First-principles data

Q: What does harmonic transition-state theory on optB88-vdW//rev-vdW-DF2 give for the elementary step HCOOH* → HCO* + OH* over Ir(211) in the presence of 1.8 preadsorbed CH₂CHCH₂ species per nm² (surface cell area 1.09 nm²) (remark: the same calculation in rev-vdW-DF2 missed its lab check on clean surfaces' barriers)?
A: The log10 k_fwd (s⁻¹) at 200 °C is 7.7, the log10 k_fwd (s⁻¹) at 300 °C is 8.5, the log10 k_fwd (s⁻¹) at 400 °C is 9.1 and the common logarithm of the rate constant of the back reaction in s⁻¹ per site, at 300 °C and unit coverages is 1.4.

Q: What does harmonic transition-state theory on RPBE//rev-vdW-DF2 give for AlClI₃(ads) → AlI₃(ads) + Cl(ads) on Al-terminated D023-ZrAl₃(110) (remark: an earlier saddle may be higher)?
A: The log10 k_fwd (s⁻¹) at 200 °C is 3.0, the log10 k_fwd (s⁻¹) at 300 °C is 4.6, the log10 k_fwd (s⁻¹) at 400 °C is 5.8 and the common logarithm of the rate constant of the back reaction in s⁻¹ per site, at 300 °C and unit coverages is -3.4.

Task: estimate the harmonic transition-state theory on optB88-vdW//rev-vdW-DF2 result for the reaction Rh(C2H4)2(Cp)* → Rh(C2H4)(Cp)* + C2H4* on Rh(111) precovered with 5.1 O per nm² (1.57 nm² cell) (remark: the same calculation in rev-vdW-DF2 missed its lab check on clean surfaces' barriers; only an estimate, as no saddle converged; may be too fast, as any rise to the separated fragments isn't counted).
Answer: log10 k_fwd (s⁻¹) at 200 °C -0.4, log10 k_fwd (s⁻¹) at 300 °C 2.3 and log10 k_fwd (s⁻¹) at 400 °C 4.1

Q: What does harmonic transition-state theory on RPBE//rev-vdW-DF2 give for the reaction Al(N(CH3)2)2(Cp)* → Al(N(CH3)2)2* + (Cp)* on Al-terminated NiAl(100) (remark: an adsorbate's ring lies on the surface, and has nearly left its metal)?
A: The log10 k_fwd (s⁻¹) at 200 °C is 8.8, the log10 k_fwd (s⁻¹) at 300 °C is 10.0 and the log10 k_fwd (s⁻¹) at 400 °C is 10.9.

Task: estimate the harmonic transition-state theory on r2SCAN+rVV10//rev-vdW-DF2 result for Al(C₂H₅)I* → Al(C₂H₅)* + I*, Al/Cu-terminated η2-CuAl(001), axes b < c < a (remark: the same calculation in rev-vdW-DF2 missed its lab check on barriers; the saddle has no imaginary mode on a rigid slab).
Answer: log10 k_fwd (s⁻¹) at 200 °C 9.6, log10 k_fwd (s⁻¹) at 300 °C 10.1, log10 k_fwd (s⁻¹) at 400 °C 10.4 and common logarithm of the rate constant of the back reaction in s⁻¹ per site, at 300 °C and unit coverages 10.7

Q: What does harmonic transition-state theory on r2SCAN+rVV10//rev-vdW-DF2 give for the reaction MoH2Cp2* → MoHCp2* + H* on Mo(110) precovered with 11.4 O per nm² (surface cell area 1.75 nm²) (remark: the same calculation in rev-vdW-DF2 missed its lab check on clean surfaces' barriers; an adsorbate's ring lies on the surface, and has nearly left its metal; the layer has a lower arrangement that the search missed; the barrier may be far too high, as the path may not begin at the reactant's lowest pose; the layer rearranges into a higher form than its reference, and a lower one may exist; only an estimate, as no saddle converged; may be too fast, as any rise to the separated fragments isn't counted)?
A: The log10 k_fwd (s⁻¹) at 200 °C is 5.2, the log10 k_fwd (s⁻¹) at 300 °C is 6.6 and the log10 k_fwd (s⁻¹) at 400 °C is 7.6.

Q: What does harmonic transition-state theory on r2SCAN+rVV10//rev-vdW-DF2 give for the reaction Ru(cyclo[CH2CHCHCHCHCH])* → Ru* + cyclo[CH2CHCHCHCHCH]* on Ru(0001) precovered with 3.9 CO per nm² (surface cell area 1.02 nm²) (remark: the same calculation in rev-vdW-DF2 missed its lab check on clean surfaces' barriers; DFT didn't follow the whole path)?
A: The log10 k_fwd (s⁻¹) at 200 °C is 3.6, the log10 k_fwd (s⁻¹) at 300 °C is 5.0, the log10 k_fwd (s⁻¹) at 400 °C is 6.0 and the common logarithm of the rate constant of the back reaction in s⁻¹ per site, at 300 °C and unit coverages is 1.2.

Q: What does harmonic transition-state theory on rev-vdW-DF2 give for the elementary step COH* → CO* + H* on the Al/Cu-terminated θ-CuAl₂(101) surface (remark: this method missed its lab check on barriers)?
A: The log10 k_fwd (s⁻¹) at 200 °C is 9.4, the log10 k_fwd (s⁻¹) at 300 °C is 10.0, the log10 k_fwd (s⁻¹) at 400 °C is 10.5 and the common logarithm of the rate constant of the back reaction in s⁻¹ per site, at 300 °C and unit coverages is 2.4.

Task: estimate the harmonic transition-state theory on optB88-vdW//rev-vdW-DF2 result for the reaction Si2H6* → 2 SiH3* on Ni/Si-terminated NiSi(111) precovered with 1.9 Me-amd per nm² (1.54 nm² cell, Me-amd: N,N'-dimethylacetamidinate) (remark: the same calculation in rev-vdW-DF2 missed its lab check on clean surfaces' barriers; an adsorbed state may be short-lived; the search may have missed a lower arrangement of the layer; the barrier may be far too high, as the top wasn't joined to the reactant; getting through the layer probably has a higher barrier; no saddle, as the path falls straight to the products).
Answer: log10 k_fwd (s⁻¹) at 200 °C 3.4, log10 k_fwd (s⁻¹) at 300 °C 4.6 and log10 k_fwd (s⁻¹) at 400 °C 5.4